According to GGA-PBE, ScGaSi2O7 (C2) has an electron effective mass of 0.66 m_e.
At the r²SCAN level, Sc2In3AlN6 (Amm2) shows an electron effective mass of 0.20 m_e.
At the GGA-PBEsol level, ordered AlP0.75As0.25 (Amm2) (+1.2% uniaxial strain along [010]) (remark: doubtful) shows an electron effective mass of 0.30 m_e.
At the GGA-PBEsol level, LaYTa2O8 (C2) shows an electron effective mass of 1.32 m_e.
According to GGA-PBEsol, Sn2GeSiO8 (Cmm2) (-2.4% biaxial strain in the (010) plane) has an electron effective mass of 0.26 m_e.
According to GGA-PBEsol, GaAl2B3N6 (P3m1) (+3% shear strain between [11-20] and [1-100]) has an electron effective mass of 0.59 m_e.
According to GGA-PBEsol, ordered GaP0.8As0.2 (R3m) (+0.8% uniaxial strain along [1-100]) (remark: doubtful) has an electron effective mass of 0.19 m_e.
According to GGA-PBEsol, HfWO5 (I4mm) has an electron effective mass of 0.43 m_e.
According to PBE+D3, Li2SrGeS4 (I-42m) has an electron effective mass of 0.45 m_e.
According to GFN1-xTB (tight binding), ordered MoS0.25Se1.75 (P3m1) (+1% biaxial strain in the (0001) plane, other dimensions held) (remark: doubtful: it relaxed to a cell whose proportions differ from the given one's by over 8%) has an electron effective mass of 0.88 m_e.
At the PBE+D3(BJ) level, Sb4Se3Te3 (Pm) (-1% uniaxial strain along [100]) (remark: doubtful: the gap is so narrow that the bands may be inverted) shows an electron effective mass of 0.31 m_e.
At the r²SCAN level, ordered Ge0.5Si0.5O2 (Cmmm) (+1% uniaxial strain along [100]) shows an electron effective mass of 0.36 m_e.
According to GGA-PBE, TlSrLaWO6 (F-43m) has an electron effective mass of 0.65 m_e.
According to GGA-PBEsol, ordered Ge0.125Si0.875C (P3m1) has an electron effective mass of 0.36 m_e.
According to PBE+D3(BJ), MgCdZn2O4 (R3m) has an electron effective mass of 0.17 m_e.
According to GGA-PBE, cubic HfO2 (Fm-3m) has an electron effective mass of 0.86 m_e.
At the GGA-PBE level, Cs2PdI2F4 (C2/m) (remark: doubtful) shows an electron effective mass of 0.20 m_e.
According to GGA-PBE, Hf3GeO8 (P2/m) (at 3 GPa) has an electron effective mass of 0.54 m_e.
At the GGA-PBEsol level, In2Ga4ScAlSe12 (P1) (-0.75% biaxial strain in the (010) plane) shows an electron effective mass of 0.18 m_e.
According to LDA, ordered W0.5Mo0.5Te2 (P-3m1) has an electron effective mass of 0.49 m_e.
According to GGA-PBEsol, InGaAl4N6 (Cm) has an electron effective mass of 0.25 m_e.
At the GGA-PBE level, ordered Cd0.75Hg0.25Te (Pm) (remark: doubtful: the gap is so narrow that the bands may be inverted) shows an electron effective mass of 0.03 m_e.
At the r²SCAN level, thenardite-type Ag2SO4 (-3% biaxial strain in the (100) plane) shows an electron effective mass of 0.47 m_e.
According to GGA-PBE, YNbO4 (Cmmm) has an electron effective mass of 0.90 m_e.